First-principles data

Be1 Li1 Sb1 in F-43m; DFT-r2SCAN; D_calc: 4.50 g/cm³; energy relative to competing phases: -9 meV per atom; cohesive energy E_c: 2.98 eV atom⁻¹
Cs2 Na1 S4 Ta1 in Fddd; DFT-r2SCAN; D_calc: 3.44 g/cm³; energy relative to competing phases: 26 meV per atom; cohesive energy E_c: 4.23 eV atom⁻¹
La2 Li1 O6 V1 in C2; DFT-r2SCAN; D_calc: 5.10 g/cm³; energy relative to competing phases: 39 meV per atom; cohesive energy E_c: 6.33 eV atom⁻¹
Co1 H5 K2 in Fmm2; DFT-r2SCAN; D_calc: 1.81 g/cm³; cohesive energy E_c: 2.32 eV atom⁻¹
Bi1 Ca4 Co5 Y8 in Immm; DFT-r2SCAN; D_calc: 4.88 g/cm³; energy relative to competing phases: 123 meV per atom; cohesive energy E_c: 3.83 eV atom⁻¹; Fermi-level density of states: 0.71 per eV per atom
Bi1 Br6 Cs1 in R-3; r2SCAN+rVV10; D_calc: 4.96 g/cm³; energy relative to competing phases: 146 meV per atom; cohesive energy E_c: 2.35 eV atom⁻¹
Br1 Cl7 P2 in Cm; r2SCAN+rVV10; D_calc: 2.20 g/cm³; energy relative to competing phases: 53 meV per atom; cohesive energy E_c: 2.51 eV atom⁻¹
Br6 Cs2 K1 Sc1 in Fm-3m; r2SCAN+rVV10; D_calc: 3.75 g/cm³; energy relative to competing phases: 14 meV per atom; cohesive energy E_c: 3.60 eV atom⁻¹